We ran HSE06 on Si3C (P-3m1) (+3% uniaxial strain along [11-20]) and found that its frequency of the lowest Γ-point optical mode (negative values denote imaginary frequencies) is 76.96 cm-1.

We ran MACE-MPA-0 (machine-learned potential) on Mg2PbGeAs4 (I-4) and found that its bulk modulus B is 47 GPa.